{"formula": "cesium indium bromide CsInBr2", "sg": "No. 166", "xc": "mBEEF", "formation energy [eV per atom]": -1.42}